{"compound": "Mo4RhV5", "space_group": "P4/mmm, no. 123", "method": "DFT-PBEsol", "remark": "without LO-TO splitting", "highest phonon wavenumber at q = 0 (without LO–TO splitting) [cm-1]": 310}
{"compound": "Ag5Cu3", "space_group": "R3m, no. 160", "method": "PET-OMat-S (machine-learned potential)", "remark": "without LO-TO splitting", "highest phonon wavenumber at q = 0 (without LO–TO splitting) [cm-1]": 223}
{"compound": "Bi5La6Sb", "space_group": "C2/m, no. 12", "method": "DFT-PBEsol", "remark": "without LO-TO splitting", "highest phonon wavenumber at q = 0 (without LO–TO splitting) [cm-1]": 137}
{"compound": "CsH3Na2", "space_group": "Immm, no. 71", "method": "DFT-PBEsol", "remark": "without LO-TO splitting", "highest phonon wavenumber at q = 0 (without LO–TO splitting) [cm-1]": 878}
{"compound": "Al4Ge2La3", "space_group": "C2/m, no. 12", "method": "PET-OMat-S (machine-learned potential)", "remark": "without LO-TO splitting", "highest phonon wavenumber at q = 0 (without LO–TO splitting) [cm-1]": 416}
{"compound": "Fe6Co", "space_group": "R-3", "method": "EAM (force field)", "remark": "without LO-TO splitting", "highest phonon wavenumber at q = 0 (without LO–TO splitting) [cm-1]": 293}
{"compound": "Sc3In2Se6", "space_group": "C2/m", "method": "DFT-PBEsol", "remark": "without LO-TO splitting", "highest phonon wavenumber at q = 0 (without LO–TO splitting) [cm-1]": 283}
{"compound": "AsBa2HgSb", "space_group": "P21/m, no. 11", "method": "PET-OMat-S (machine-learned potential)", "remark": "without LO-TO splitting", "highest phonon wavenumber at q = 0 (without LO–TO splitting) [cm-1]": 188}
{"compound": "Ti5Ru3", "space_group": "P4/mmm", "method": "DFT-PBEsol", "remark": "without LO-TO splitting", "highest phonon wavenumber at q = 0 (without LO–TO splitting) [cm-1]": 341}
{"compound": "Ba2HgAsBi", "space_group": "Cmc21", "method": "DFT-PBEsol", "remark": "without LO-TO splitting", "highest phonon wavenumber at q = 0 (without LO–TO splitting) [cm-1]": 151}
{"compound": "ZrNbSb", "space_group": "Pnma", "method": "MACE-MPA-0 (machine-learned potential)", "remark": "without LO-TO splitting", "highest phonon wavenumber at q = 0 (without LO–TO splitting) [cm-1]": 228}
{"compound": "Ga3NPSb", "space_group": "Cm", "method": "MACE-MPA-0 (machine-learned potential)", "remark": "without LO-TO splitting", "highest phonon wavenumber at q = 0 (without LO–TO splitting) [cm-1]": 401}
{"compound": "Rh4Sc", "space_group": "I4/m, no. 87", "method": "PET-MAD-S 1.6 (machine-learned potential)", "remark": "without LO-TO splitting", "highest phonon wavenumber at q = 0 (without LO–TO splitting) [cm-1]": 242}
{"compound": "K2MgCoH6", "space_group": "P-3m1", "method": "DFT-PBEsol", "remark": "without LO-TO splitting", "highest phonon wavenumber at q = 0 (without LO–TO splitting) [cm-1]": 1525}
{"compound": "LiLuTe2", "space_group": "R-3m, no. 166", "method": "DFT-PBEsol", "remark": "without LO-TO splitting", "highest phonon wavenumber at q = 0 (without LO–TO splitting) [cm-1]": 220}
{"compound": "BiHfSbZr", "space_group": "P-3m1, no. 164", "method": "DFT-PBEsol", "remark": "without LO-TO splitting", "highest phonon wavenumber at q = 0 (without LO–TO splitting) [cm-1]": 222}
{"compound": "RuNi3Al4", "space_group": "P4/mmm", "method": "DFT-PBEsol", "remark": "without LO-TO splitting", "highest phonon wavenumber at q = 0 (without LO–TO splitting) [cm-1]": 389}
{"compound": "IrRhSnZn", "space_group": "F-43m, no. 216", "method": "MACE-MPA-0 (machine-learned potential)", "remark": "without LO-TO splitting", "highest phonon wavenumber at q = 0 (without LO–TO splitting) [cm-1]": 174}
{"compound": "Fe4Ni3", "space_group": "R3m, no. 160", "method": "EAM (force field)", "remark": "without LO-TO splitting", "highest phonon wavenumber at q = 0 (without LO–TO splitting) [cm-1]": 444}
{"compound": "Ba2SrCa", "space_group": "F-43m", "method": "DFT-PBEsol", "remark": "without LO-TO splitting", "highest phonon wavenumber at q = 0 (without LO–TO splitting) [cm-1]": 113}
{"compound": "Cu4Ni3", "space_group": "C2/m, no. 12", "method": "MEAM (force field)", "remark": "without LO-TO splitting", "highest phonon wavenumber at q = 0 (without LO–TO splitting) [cm-1]": 280}
{"compound": "AuGaMg2Sr", "space_group": "I4mm, no. 107", "method": "PET-OMAD-S (machine-learned potential)", "remark": "without LO-TO splitting", "highest phonon wavenumber at q = 0 (without LO–TO splitting) [cm-1]": 252}
{"compound": "Ag3La4Pd", "space_group": "P4/mmm, no. 123", "method": "DFT-PBEsol", "remark": "without LO-TO splitting", "highest phonon wavenumber at q = 0 (without LO–TO splitting) [cm-1]": 106}
{"compound": "AuCu4", "space_group": "I4/m, no. 87", "method": "DFT-PBEsol", "remark": "without LO-TO splitting", "highest phonon wavenumber at q = 0 (without LO–TO splitting) [cm-1]": 216}